Computed values

Zn4InGaMg2 (P-1) | PET-OMAD-S (machine-learned potential) (remark: doubtful) | energy of mixing ΔE_mix (reference states: Zn₂GaMg and Zn₂InMg, both in space group C2/m) 3.780 meV atom⁻¹